* Ga2O3 in the amorphous state, Ga atom (bonded to 4 O; 3.98 Å from the defect) at an O vacancy (charge +2; the missing O was bonded to 3 Ga; nearest metals Ga at 2.0 Å, Ga at 2.1 Å, Ga at 2.7 Å, Ga at 3.0 Å and Ga at 3.0 Å): HSE06 on r²SCAN geometries (remark: such values missed their lab check; a learned potential made the glass) ⁷¹Ga C_Q -8.1 MHz
* Si–N bond-breaking reaction of Si(NH2)2F-NHSiH3 (a cluster representing silicon nitride) with HF and HCl in water, 3 further explicit waters, etchant at 1 mol/L, its parts already together, associative path: PBE0-D3(BJ)/SMD//B3LYP-D4 (remark: this method missed its lab check) Gibbs free energy of the reactant complex relative to the separated reactants at 25 °C -19.2 kJ/mol, relative Gibbs energy of TS1 (Si-F bond forming and H transfer, 25 °C, separated reactants taken as zero) -7.9 kJ/mol, Gibbs energy change from the separated reactants to the first intermediate (adduct) at 25 °C -62.5 kJ/mol, G(TS2) − G(separated reactants) for H transfer at 25 °C -46.7 kJ/mol, Gibbs free energy of the second intermediate (adduct) relative to the separated reactants at 25 °C -65.4 kJ/mol, G(TS3, Si-O forming) − G(separated reactants) at 25 °C -44.8 kJ/mol
* 4H-SiC, carbon-on-silicon antisite (C(Si)), 4H polytype, charge 0, C3v symmetry, local vibrational mode: the 2nd highest of 3, 2-fold degenerate, in a phonon gap: PBEsol at r²SCAN's lattice (remark: its lab check passed, but had no case like this) mode frequency (harmonic) 711 cm-1
* silicon (100)-(2×1) with a single hydrogen on each dimer atom, etch step (*Ge)2(*SiH)SiH + HCl(g) → (*Ge)2SiHCl + *SiH2 (HCl breaking the Si-Si dimer bond; Ge in place of two of the site's Si neighbours), 1.18 nm² cell: transition-state theory on ωB97M-V//r²SCAN+rVV10 (remark: r2SCAN+rVV10 missed its lab check on barriers) common logarithm of the reaction frequency per free site in s⁻¹ at 25 °C, gas supplied at 1 Torr -19.4, common logarithm of the reaction frequency per free site in s⁻¹ at 250 °C, gas supplied at 1 Torr -9.7, common logarithm of the reaction frequency per free site in s⁻¹ at 600 °C, gas supplied at 1 Torr -4.5, log10 of the rate coefficient in s⁻¹ for crossing the activation barrier from the adsorbed state, 25 °C -12.9
* hydroxylated m-ZrO2(-111) with 4.5 × 10¹⁴ bridging OH/cm², reaction O-H* + HfCp2Me2 → O-Hf(C5H5)Me2* + CpH (HfCp2Me2 = bis(cyclopentadienyl)dimethylhafnium), 1.33 nm² cell: optB88-vdW//r²SCAN+rVV10 (remark: not checked against measurements) ΔEr for forming the adsorbed products from the non-interacting reactants -1.31 eV, reaction energy from the separated reactants to the separated products -0.61 eV, net reaction energy with reactants and products at infinite separation and the surface annealed -0.78 eV, energy cost of desorbing the volatile by-product 0.70 eV
* SiF⁻ + O dissociation channel of electron attachment to an isolated SiOF molecule: CCSD(T)//ωB97X-D3(BJ) (remark: not checked against measurements) thermochemical threshold Eth(0 K) 4.79 eV
* amorphous Ga-Zn mixed oxide with a molar Ga-to-Zn ratio of 5:1, O atom (neighbours Ga at 1.84 Å (which has 5 O), Zn at 1.89 Å (4 O), Zn at 1.90 Å (3 O); 2.58 Å from the defect) at an O vacancy holding two H (charge +1; as two H on metals; the missing O was bonded to 2 Ga and 2 Zn; nearest metals Ga at 2.0 Å, Zn at 2.0 Å, Zn at 2.3 Å, Ga at 2.4 Å and Ga at 3.3 Å): r2SCAN (remark: a learned potential made the glass; this form is never the stable one in HSE06) one-third of the trace of the ¹⁷O hyperfine tensor -25.0 MHz, smallest-magnitude ¹⁷O A-tensor principal component -9.1 MHz, intermediate-magnitude principal value of the ¹⁷O hyperfine tensor -9.6 MHz, principal ¹⁷O HFCC (largest in magnitude) -56.3 MHz
* pristine Si–Co–Si trilayer-terminated CoSi2(111), butanethiol adsorbed, 1.10 nm² cell: optB88-vdW//r²SCAN+rVV10 (remark: not checked against measurements) energy of molecular adsorption, with negative values meaning bound -1.11 eV
* gaseous IrO(acac), acac: acetylacetonate: ωB97X-D3(BJ) total dipole moment 6.42 D
* a free-standing (100) film of 8 cation layers cut from rock salt (Fm-3m) MgO, at -2% biaxial strain, bare: r²SCAN on r²SCAN+rVV10 geometries (remark: not checked against measurements) surface energy (mean of both faces, relative to the equally strained crystal) 1.00 J/m², energy relative to the bulk rock salt (Fm-3m) phase without strain 152.8 meV per cation, energy of the equally strained crystal that it was cut from relative to the bulk rock salt (Fm-3m) phase without strain 21.5 meV per cation, magnitude of the vacuum potential step across the slab 0.00 eV
* the reaction Mo((CH3)3CN)(N(CH3)2)2* → Mo(N(CH3)2)2* + (CH3)3CN* on Mo/N-terminated β-Mo2N(001): r²SCAN+rVV10//rev-vdW-DF2 (remark: the same calculation in rev-vdW-DF2 missed its lab check; the program warned about an electronic state; the barrier may be too low, as DFT didn't follow the whole path) activation energy from the adsorbed reactant 1.18 eV
* a-Si3N4 with 4.3 NH2/nm² and 4.3 NH/nm², reaction N-H* + Ru(PhEt)(Et-chd) → N-Ru(Et-chd)(PhEt·H)* (Ru(PhEt)(Et-chd) = (1-ethyl-1,4-cyclohexadiene)(ethylbenzene)ruthenium) at a full inhibitor layer of acetic acid (bound by AcOH + NH2* → C2H3O2* + NH3; 4.3 per nm²), 1.16 nm² cell, gas at 10 Pa: transition-state theory on HSE06-D3(BJ)//r²SCAN+rVV10 (remark: not checked against measurements; crowded by its periodic images; its edge-sharing tetrahedra may be unusually reactive; one patch of a glass that a learned potential made; the slab has a lower form; with estimated vibrations) decadic logarithm of the rate coefficient in s⁻¹ for reaction out of the adsorbed state at 250 °C -20.7